First-principles data

- CaZnTeS in R3m, (01-18) surface: DFT-r2SCAN surface energy 0.42 J/m²
- AlPO₄ in I4̄: DFT-HSE06 computed band gap 7.67 eV [measured: AlPO4 (phase not stated): optical gap = 8.1 eV]
- MgIn₂GeN₄ in I4̄2m: the Wannier-Mott model (on r²SCAN's masses and permittivity) (remark: by the Wannier-Mott model) binding energy of the lowest singlet exciton on G0W0's levels 0.037 eV
- sodium copper oxide (Na₄CuO₃) in Cc: r²SCAN+U (remark: without scattering by spins) lattice thermal conductivity along a at 300 K by the Boltzmann equation in r2SCAN+U 1.04 W/(m K), lattice thermal conductivity along b at 300 K by the Boltzmann equation in r2SCAN+U 1.17 W/(m K), lattice thermal conductivity along c at 300 K by the Boltzmann equation in r2SCAN+U 1.25 W/(m K), lattice thermal conductivity in its best direction at 300 K by the Boltzmann equation in r2SCAN+U 1.27 W/(m K), mean lattice thermal conductivity with one isotope of each element at 300 K by the Boltzmann equation in r2SCAN+U 1.16 W/(m K)